{"compound": "ordered In0.5Ga0.5S", "space_group": "R3m", "system": "on the lattice of InGaSe2", "method": "r²SCAN+rVV10", "remark": "without LO-TO splitting", "highest phonon wavenumber at q = 0 (without LO–TO splitting) [cm^-1]": 297}
{"compound": "ZnGaPS", "space_group": "R3m", "system": "-1% biaxial strain in the (0001) plane", "method": "PBEsol", "remark": "without LO-TO splitting", "highest phonon wavenumber at q = 0 (without LO–TO splitting) [cm^-1]": 380}